Calculated properties

Within r2SCAN+rVV10, a SnS2 monolayer on a polar single-layer CuInP2Se6 substrate (√3×√3 on 1×1 cells, rotated by 30°, the polar layer strained to fit) (remark: not checked against measurements) is found to have an equibiaxial strain in the CuInP2Se6 layer of -1.32 %, a magnitude of the electrostatic potential step across a lone CuInP2Se6 layer on this lattice of 0.375 V and an equibiaxial strain in the SnS2 layer of 0.00 %.